InAl3As3Sb (space group R3m, #160), (11-20)-oriented surface, 10.4 Å slab / HSE06 / calculated electronic band gap 1.2 eV
CoPdZn2 (space group P4/mmm) / GAM / density of states N(E) averaged over approximately EF ± 0.2 eV 0.672 states/eV per atom / ⟨vF⟩ 2.786 10⁵ m/s
Fe2Co (space group P-6m2, #187), (11-20)-oriented surface, 4.9 Å slab / r2SCAN (remark: doubtful) / net spin moment 2.6 Bohr magnetons per atom
scandium nickel borocarbide (space group I4/mmm, #139), (100)-oriented surface, 6.7 Å slab / LDA (remark: doubtful: it includes the strain energy of another functional's geometry) / surface energy σ 2.8 J/m2
RhCo3 (space group R-3m, #166), nickel at the cobalt position (site 4 of 4), Ni doping level: 16.7% / MGGAC / density of states N(E) averaged over approximately EF ± 0.4 eV 0.782 states/eV per atom / spin polarization P close to the Fermi level -55.37 % / cell spin magnetic moment 11.52 μB / maximum site-projected spin moment 2.037 μB
manganese aluminum (space group Pm-3m, #221), (110)-oriented surface, 10.3 Å slab / HSE12s / density of states N(E) averaged over approximately EF ± 0.2 eV 0.263 states/eV per atom / spin polarization P close to the Fermi level -44.59 % / maximum site-projected spin moment 4.318 μB
Hf6PtIn2 (space group P-62m), neutral B interstitial, 27-atom cell, from the pure elements / r²SCAN+D3(BJ)-ATM+SOC (remark: doubtful: it includes the strain energy of another functional's geometry) / energy of formation 0.2 eV
BaMgAl2Si (space group Imm2, #44) / r²SCAN+D3(BJ) / density of states N(E) averaged over approximately EF ± 0.2 eV 0.252 states/eV per atom
Zr2PtPdAl2 (space group P-6m2), Cu substituting for Pd, 1 in 6 / HSE06 (remark: doubtful) / energy of substitution 1.3 eV
Ti5Ir6Zn (space group Immm, #71), (001)-oriented surface, 6.2 Å slab / PBEsol / E_vac − EF 4.8 eV
In2TeS, phosphorus at the sulfur position in a sheet, on 1 of 9 sublattice sites / HSE06 / calculated energy of the lowest unoccupied state relative to the highest occupied state 0.829 eV / cell spin magnetic moment 1 μB / maximum site-projected spin moment 0.445 μB
MgCd3Sn2O8 (space group Pm, #6), neutral cadmium antisite on the magnesium site, 56 atoms per supercell, pure elements as reference / SevenNet-l3i5+D3(BJ) (machine-learned potential) / energy of formation 3.2 eV